indium gallium aluminum sulfide (In2GaAlS6) in P-6m2, No. 187 by HSE06@PBE → calculated band gap 1.30 eV